DFT results

A defect pair of Si on the Zr site and Si on the Zr site in monoclinic ZrO₂ [No. 14] (charge -1, spin 1/2, about C1 symmetry, nucleus: Zr with 7 O at 2.07 to 2.26 Å, 3.37 Å from the atom with the most spin) was studied in PBEsol on HSE06 geometries (remark: hardly checked against measurements for such a metal; this charge is never the stable one; the orbital term is left out, and may be large; the isotropic part lacks core polarization), where its axial ⁹¹Zr hyperfine coupling b (A∥ = a + 2b) equals -4.98 MHz.